Computed values

[r2SCAN] PdIrLa3 (C2/m, #12): (ρλ)_max (worst transport axis) = 29.2 ×10⁻¹⁶ Ω m²
[r2SCAN] Zr5MgSb3 (P6_3/mcm, #193): (ρλ)_max (worst transport axis) = 29.4 ×10⁻¹⁶ Ω m²
[r2SCAN] La3RhAg2 (Cmmm): (ρλ)_max (worst transport axis) = 19.9 ×10⁻¹⁶ Ω m²
[r2SCAN] PdRh2Y4 (R-3m, #166): (ρλ)_max (worst transport axis) = 17.6 ×10⁻¹⁶ Ω m²